{"formula": "gas-phase proton-transfer reaction Pt(CH₃)₂(CO)₂ + CH₃OH → Pt(CH₃O)(CH₃)(CO)₂ + CH₄", "xc": "ωB97M-V//ωB97X-D3(BJ)", "remark": "this method missed its lab check on activation energies", "enthalpy of activation at 298 K (singlet pathway, from separated reactants) [kJ mol⁻¹]": 164.8}
{"formula": "α-cristobalite SiO₂(101) at a hydroxyl coverage of 4.9 nm⁻² (one OH per silanol Si)", "case": "reaction O-Sn(tBu)(NMe2)2* + H2O → O-Sn(tBu)(NMe2)(OH)* + HNMe2 (co-reactant's ligand exchange; following O-H* + Sn(tBu)(NMe2)3 → O-Sn(tBu)(NMe2)2* + HNMe2; the grafted Sn is bonded to one O of the surface), slab area 1.63 nm² per cell", "xc": "transition-state theory on HSE06-D3(BJ)//r²SCAN+rVV10 with a CCSD(T) cluster correction", "remark": "r2SCAN+rVV10 missed its lab check on barriers; the products lie above the transition state", "log10 of the barrier-crossing rate in s⁻¹ per vacant site from the gas phase at 100 °C and 1 Torr": 4.9, "log10 of the barrier-crossing rate in s⁻¹ per vacant site from the gas phase at 200 °C and 1 Torr": 4.2, "log10 of the barrier-crossing rate in s⁻¹ per vacant site from the gas phase at 300 °C and 1 Torr": 3.7, "log10 of the barrier-crossing rate in s⁻¹ per vacant site from the gas phase at 400 °C and 1 Torr": 3.4, "log10 surface reaction rate constant (s⁻¹, from the adsorbed state, 100 °C)": 6.8, "log10 surface reaction rate constant (s⁻¹, from the adsorbed state, 200 °C)": 7.9}
{"formula": "β-Ga₂O₃, clean (010) surface", "case": "ordered monolayer of the sulfonic acid C12H26O3S (R-SO3H → RSO3* + H*, R = dodecyl, H* on a surface anion), molecules packed at 2.91 per nm², 2 to a cell", "xc": "rev-vdW-DF2", "remark": "not checked against measurements; the uncoated surface has a lower, rebuilt form", "SAM formation energy per molecule vs the unfunctionalized surface and gas-phase precursor (negative if exothermic) [eV]": -3.77, "energy change per unit area on reaction of the gas with the uncoated surface (negative if energy is released) [eV/nm²]": -11.0}
{"formula": "Hf₀.₅Zr₀.₅O₂ (polar orthorhombic, No. 29) doped with La on 3.12% of cation sites and H on 1.56% of anion sites", "case": "stress-free cell, one SQS of composition Zr₁₆Hf₁₅LaO₆₃H, uniform +P to -P reversal, polar ↔ spacer layers", "xc": "r²SCAN+rVV10", "remark": "not checked against measurements", "reaction energy of polarization switching, E_final − E_initial, without dopant rearrangement [meV per formula unit]": 14.8, "half the switched polarization along c [μC/cm2]": 51.9}
{"formula": "cubic indium monophosphide (InP)", "sg": "F-43m, cubic", "case": "substitutional Mn on the In site at the In-core 90° Shockley partial, Burgers vector 1/6⟨112⟩, line along ⟨110⟩, glide plane (111), core structure: glide set, with the double-period reconstruction, one defect per 16.7 Å of line", "xc": "r2SCAN meta-GGA", "remark": "not checked against measurements", "ε(0/-1) − E_VBM in the bulk [eV]": 0.17}
{"formula": "amorphous indium zinc oxide with an atomic In:Zn ratio of 2:1", "case": "O atom (bonded to 3 In and 1 Zn; 3.97 Å from the defect) at an O vacancy holding one H (charge -1; as H on metal; the missing O was bonded to 3 In; nearest metals In at 1.7 Å, In at 1.9 Å, In at 2.2 Å, In at 3.3 Å and In at 3.7 Å)", "xc": "HSE06 on r²SCAN geometries", "remark": "such values missed their lab check; a learned potential made the glass; it may ionize in a larger cell; metals trap two of the electrons, and in HSE06 such forms are almost never as stable as charge +1; the sign means little, as η is near 1", "¹⁷O QCC (C_Q) [MHz]": 3.72}
{"formula": "amorphous In-Ga-Zn-O (In:Ga:Zn = 2:1:3)", "case": "O atom (bonded to 1 Ga and 3 Zn; 3.50 Å from the defect) at interstitial H (charge -1; as H on metal; nearest metals Zn at 1.6 Å, In at 1.9 Å, Zn at 2.4 Å, Zn at 2.5 Å and Ga at 2.9 Å)", "xc": "r2SCAN meta-GGA", "remark": "not checked against measurements; a learned potential made the glass; usually not the lowest form at this charge; without the cell's charged background, about 0.2 eV higher per unit of positive charge; with the core hole its sign may differ", "initial-state contribution to the O 1s binding energy shift from the average over O atoms in the defect-free film [eV]": 0.16, "initial-state chemical shift of the O 1s XPS binding energy from the same atom's defect-free value [eV]": -0.12}
{"formula": "the Σ9 (221)[1-10] symmetric tilt grain boundary in fcc Cu", "case": "pulled along its normal at 0 K with the lateral lattice held, 80-site bicrystal 5.1 Å across at its narrowest with boundaries 12 Å apart, 450 eV cutoff, strain counted from the clean bicrystal's length, tension positive", "xc": "r2SCAN meta-GGA", "axial stress at an applied strain of 0% [GPa]": -0.2, "axial stress at an applied strain of 3% [GPa]": 5.7, "axial stress at an applied strain of 6% [GPa]": 10.1, "axial stress at an applied strain of 9% [GPa]": 13.5, "axial stress at an applied strain of 10.5% [GPa]": 14.8, "axial stress at an applied strain of 11.25% [GPa]": 15.4}
{"formula": "amorphous Ga-Zn oxide (Ga:Zn = 1:1)", "case": "O atom (of those within 4 Å) whose 1s level changes most at an O vacancy (charge +2)", "xc": "HSE06 ΔSCF on r²SCAN geometries", "remark": "not checked against measurements; a learned potential made the glass; without the cell's charged background, about 0.2 eV higher per unit of positive charge; most sites include a lasting rearrangement of the glass", "ΔEB(O 1s) relative to the O average in the defect-free film (mean of 36 sites) [eV]": 0.46, "lowest of 36 site-resolved oxygen 1s binding-energy shifts, with the oxygen mean in the defect-free film taken as zero [eV]": -1.06, "O 1s core-level binding energy shift relative to the O average in the defect-free film (maximum over 36 sites) [eV]": 1.43, "chemical shift of the O 1s binding energy with respect to its average in the defect-free film, averaged over the 12 O atoms bound to 2 Ga and 1 Zn [eV]": 0.42, "chemical shift of the O 1s binding energy with respect to its average in the defect-free film, averaged over the 3 O atoms bound to 2 Ga and 2 Zn [eV]": 0.53, "mean O 1s core-level binding-energy shift over the 5 sites bonded to 3 Ga (relative to the O mean in the defect-free film) [eV]": 0.98}
{"formula": "Si3Ge (P-4m2) with Mg on 2.08% of the Si sites (7.5×10²⁰ cm⁻³)", "case": "ordered alloy, periodic array of neutral dopants, site beside 2 Si and 2 Ge, at the undoped r2SCAN lattice, site symmetry mm2, no spin-orbit coupling", "xc": "HSE06 on r²SCAN geometries", "remark": "not checked against measurements; its carriers are neither clearly free nor bound; the valence band edge is ill-defined", "calculated first moment of the lowest minority-spin in-gap impurity band above the VBM [eV]": 0.10, "calculated bottom of the lowest in-gap impurity band (minority spin) above the VBM [eV]": 0.04, "calculated top of the lowest minority-spin impurity band in the gap above the valence band edge [eV]": 0.40, "occupied fraction of the lowest minority-spin defect band inside the band gap [%]": 64, "share on Mg of the lowest minority-spin impurity band in the gap [%]": 5, "contribution of the neighbors of Mg to the lowest minority-spin impurity band in the gap [%]": 35}
{"formula": "R3m-structured InGaZnO₄ with 7.7×10²⁰ Lu atoms per cubic centimeter in place of 6.25% of its Ga atoms", "case": "layered Ga/Zn ordering, periodically repeated neutral impurities, r2SCAN lattice of the pure host crystal, spin-orbit coupling not included", "xc": "LAK on r²SCAN geometries", "remark": "not checked against measurements", "zone-folding-corrected conduction-band group velocity relative to the undoped band's, at the Fermi level that one electron per dopant would give": 0.99, "spectral weight of the unfolded conduction band at the hypothetical EF for n = N_dopant [%]": 98, "Lu-projected weight of the conduction band at the EF expected for one electron per dopant [%]": 0.7, "projected weight of the undoped conduction band on the atom to be replaced, at the level one electron per dopant would reach [%]": 1.0}
{"formula": "GaAs (110) surface, bare before adsorption, with 4.4 × 10¹⁴ O atoms/cm² adsorbed", "case": "1.35 nm^2 surface supercell", "xc": "r²SCAN+rVV10", "remark": "a rebuilt layer, which a real surface needn't reach", "number of broken back bonds per cell": 6}
{"formula": "thermal ALD of ZrAl3 on Al-terminated D023-ZrAl3(110) from ZrCl4, then Al(CH3)2Cl, then H2", "case": "doses: 10 Pa for 2 s then 100 Pa for 10 s then 100 Pa for 10 s, with 5 s purges", "xc": "a mean-field microkinetic model on r²SCAN+rVV10//rev-vdW-DF2 (worse than guessing on published processes)", "remark": "this model missed its lab check; saturation is unsure, as dense layers rebuild the surface; the cycles deposit an excess of the co-reactant's metal, off the film's composition, with solid C favoured; the amount may depend on the film's assumed reach; the co-reactant alone keeps depositing its own metal", "net growth per cycle (GPC) of Al at 400 °C [atoms/nm²]": 110, "net growth per cycle (GPC) of Zr at 400 °C [atoms/nm²]": 5.3}
{"formula": "antipolar Pbca phase of ZrO₂ with 3.12% of anion sites occupied by N and 1.56% of O sites left vacant for charge compensation", "case": "epitaxially constrained to the polar phase's -2% biaxially strained (001) plane, in its own most stable orientation, Zr₃₂O₆₁N₂ cell", "xc": "HSE06 on r²SCAN+rVV10 geometries", "remark": "not checked against measurements", "HOMO energy relative to the polar Pca2_1 film, anion-aligned [eV]": 0.09, "conduction band edge relative to that of the polar Pca21 film, with levels aligned at the anions [eV]": -0.08}
{"formula": "baddeleyite-type hafnium(IV) oxide", "case": "Ca on the Hf site next to a vacant O site, O site with Hf coordination number 3 and average bond distance 2.08 Å, supercell moment 0 μB for charge +2, 1 μB for charge +1, metastable atomic arrangement for charge +2", "xc": "HISS", "remark": "may be a broken-symmetry spin state; one charge is never the lowest (negative U); such values missed their lab check", "energy of the effective phonon mode at charge +2, 1D configuration coordinate for the +2/+1 transition [meV]": 27, "energy released on relaxing charge state +1 from the equilibrium geometry of charge state +2 to its own [eV]": 1.48, "Huang–Rhys factor for lattice relaxation after the charge-state change +2 → +1, evaluated in charge state +1": 45, "energy of the effective phonon mode at charge +1, 1D configuration coordinate for the +2/+1 transition [meV]": 29, "emission bandwidth at 0 K for electron capture by a center of charge +2 [eV]": 0.56}
{"formula": "diamond(111), with one H on each top C atom, after adsorbing 18.3 O per nm²", "case": "reaction 1/2 O2(g) → O(surface), 0.88 nm^2 surface supercell", "xc": "r²SCAN+rVV10", "remark": "this method missed its lab check on metals", "average ΔE of reaction over the coverage range from zero to the present coverage [eV]": -1.51, "mean differential reaction energy over the coverage step from 9.1 per nm² to this coverage [eV]": -1.17}
{"formula": "H₂ on Al/Sc-terminated Al₃Sc(111) at an initial Al adatom coverage of 16.4 × 10¹⁴ cm⁻²", "case": "cell cross-section 1.16 nm^2", "xc": "rev-vdW-DF2", "remark": "this method missed its lab check on clean surfaces", "binding energy to the surface (negative if bound) [eV]": -0.06}
{"formula": "bare Ir(111)", "case": "ordered monolayer of the alkyne C8H6 (R-C≡CH → RCC* + ½ H2, R = phenyl), 5.24 molecules per nm², 2 per cell", "xc": "rev-vdW-DF2", "remark": "this kind of calculation missed its lab check; such changes were mostly too negative", "change in work function after coating (Δφ) [eV]": -2.56}
{"formula": "SiO₂ on (110)-oriented Si", "case": "Si dangling bond (backed by three O) with B in place of the Si (charge 0; 4.1 Å into the amorphous SiO2 from the interface; nearest its centre are B at 0.0 Å, O at 1.4 Å and O at 1.4 Å) in a stack", "xc": "PBEsol on HSE06 geometries", "remark": "atoms' shifts narrowly missed their lab check; one small model of the interface", "initial-state O 1s binding energy shift due to the defect, for a single atom 4.0 Å from the defect centre [eV]": 0.00}
{"formula": "Pb2ZrTiO6", "sg": "R3m", "case": "Er on Pb's site, on the 3a site with 9 O neighbours at a mean 2.77 Å", "xc": "r2SCAN meta-GGA", "net atomic charge of Er from Bader analysis, defect charge state +1 [e]": 2.22}
{"formula": "adsorbed NH₂ on CoAl(110) (mixed Al/Co termination, AlCl precoverage 6.6 nm⁻²)", "case": "cell cross-section 0.91 nm^2", "xc": "rev-vdW-DF2", "nearest-neighbour N_ads–Al_surf distance [Å]": 1.95, "nearest-neighbour N_ads–Co_surf distance [Å]": 2.00, "d(N–H) in the adsorbate [Å]": 1.02}
{"formula": "reaction Co(Me-amd)2(g) + 4 SiH3Cl(g) → CoSi2(s) + 2 CH3CHNCH3(g) + 2 SiCl2(g) + 2 HCN(g) + 7 H2(g)", "case": "Me-amd: N,N'-dimethylacetamidinate", "xc": "ωB97M-V with measured sublimation enthalpies and rev-vdW-DF2's formation energy of the solid", "remark": "this method missed its lab check", "ΔH_rxn(298 K) [eV]": 3.09}
{"formula": "orthorhombic ScPtGa", "sg": "Pnma, orthorhombic", "case": "(101) single crystal, transport along [010], fully diffuse surface scattering (p = 0)", "xc": "r²SCAN + a Boltzmann size-effect model", "remark": "not checked against measurements; its bulk resistivity comes from a calculation that missed its lab check", "resistivity of a 5 nm wide square wire at 295 K [μΩ cm]": 51.8, "resistivity of a 10 nm wide square wire at 295 K [μΩ cm]": 39.2, "resistivity of a 20 nm wide square wire at 295 K [μΩ cm]": 33.1}
{"formula": "H₂O₂/HF-mediated oxidation of the Ge-Ge bond of GeH(GeH₃)(OH)-GeH₃ (cluster model for Ge) in water", "case": "3 additional explicit water molecules, 1 M preassociated etchant, stepwise oxidation", "xc": "r²SCAN-D4/SMD//B3LYP-D4", "remark": "this method missed its lab check", "ΔGRC relative to isolated reactants (T = 25 °C) [kJ mol⁻¹]": 10.6, "Gibbs free energy of the intermediate (adduct) relative to the separated reactants at 25 °C [kJ mol⁻¹]": 23.6, "Gibbs free energy of TS2 (Ge–O formation, Ge–Ge and O–O cleavage, H transfer) relative to the separated reactants at 25 °C [kJ mol⁻¹]": 92.9, "G_rel of the product complex (25 °C, reference: infinitely separated reactants) [kJ mol⁻¹]": -360.5}
{"formula": "hydroxylated bixbyite Y₂O₃(111) with a bridging OH coverage of 3.1 per nm², in which 2.1 OH per nm² have been replaced by Br", "case": "1.94 nm^2 surface supercell", "xc": "rev-vdW-DF2//r²SCAN+rVV10", "shift of the vacuum level from the unmodified surface, relative to the potential deep in the slab [eV]": 1.36}
{"formula": "CH₃N(CH₂)CH₃* → CH₃N(CH)CH₃* + H* on Al/Ru-terminated RuAl(110)", "xc": "r²SCAN+rVV10//rev-vdW-DF2", "remark": "not checked against measurements; the slab's lower magnetic state isn't used", "ΔE_rxn (species adsorbed separately) [eV]": -0.41}
{"formula": "Ta(110) (clean surface)", "case": "ordered monolayer of the phosphonic acid C6H6F9O3P (R-PO(OH)2 → RPO3H* + ½ H2, R = 1H,1H,2H,2H-perfluorohexyl), molecules packed at 2.61 per nm², 1 to a cell", "xc": "rev-vdW-DF2", "n(gauche) for the tail bonds [per cell]": 0, "average number of bonds to the surface [per molecule]": 3, "mean bond length between adsorbate O and surface Ta [Å]": 2.20}
{"formula": "hydrogenated amorphous silicon carbonitride (SiCN:H) with 21% H (modelled as Si46N32C26H28)", "case": "reaction Si-H + HBr → Si-Br + H2 of one molecule with one Si-H bond, at one 1.5 Å bond picked as typical, with the attacked Si bonded to H at 1.50, C at 1.82, C at 1.84 and C at 1.88 Å, and the leaving H to 1 Si, with the molecule beside it, before it reacts", "xc": "r²SCAN+rVV10", "remark": "the glass is a bond-switching model; other bonds change too", "Si–H distance (attacked atom to leaving atom) [Å]": 1.49, "internuclear distance r between the attacked silicon and the bromine of the attacking molecule [Å]": 3.64, "Br–H distance (Br from the molecule, H the transferred atom) [Å]": 1.44, "r(H···H) between the transferring and leaving atoms [Å]": 2.11}
{"formula": "interstitial O near the interface of HfO₂/SiO₂ on Si(001)", "case": "2.0 Å into the amorphous SiO2 from interface 2, the first interface of SiO2 with HfO2, bonded to 2 Hf + 1 Si at charge -2", "xc": "HSE06 hybrid DFT", "remark": "one site in one model; shallow levels aren't counted; the defect moves or rebonds away from this site", "stable charge state throughout the Si band gap [e]": -2}
{"formula": "H at the coincidence interface of Cu(111) with two sheets of 2H-MoS2", "case": "most stable interstitial site, one solute atom per 1.04 nm², matched at 19:12 surface cells, rotated by 6.6°, MoS₂ strained by -0.2% and -0.2%", "xc": "r²SCAN+rVV10", "remark": "not checked against measurements; an idealized interface, with no sites tried inside the MoS2", "E_seg vs. interstitial solute in bulk Cu (E_seg < 0: segregation favored) [eV]": -0.06}
{"formula": "Mo", "sg": "Im-3m", "case": "randomly placed Nb atoms on Mo sites, 25.0 per 100 lattice sites", "xc": "r²SCAN on PBEsol geometries", "Fermi-level DOS per atom [states/(eV atom)]": 0.47}
{"formula": "K on W's site in amorphous WN", "case": "mean over sites", "xc": "RPBE on r²SCAN geometries", "remark": "not checked against measurements; a learned potential made the glass; only 1 site gave a value; sites were chosen for an easy hop of the host's atom", "attractive interaction energy with a neighbouring W vacancy (negative if repulsive) [eV]": 0.42}